Ti2MoSi in Ama2, (110) surface plane
functional: DFT-r2SCAN
γ_surf: 2.07 J m⁻²

Cu2HfTa2WO11 in C2/c
functional: r²SCAN+U
ρ_calc: 8.06 g/cm3
formation energy ΔEcp relative to the most competing phases: 44 meV atom⁻¹

bismuth scandium oxide in Pna2_1
functional: DFT-HSE06
formation energy from the elements: -2.38 eV atom⁻¹

SiTe4 in P-4
functional: r²SCAN+rVV10
formation energy from the elements: 0.05 eV atom⁻¹